Computed values

[r2SCAN] La3InO6 in Cmc21, (010) surface, ending in 2 O over O and In: position of filled surface states above the valence band edge = 0.46 eV, scalar surface stress ½ Tr f (positive if tensile) = 1.4 N/m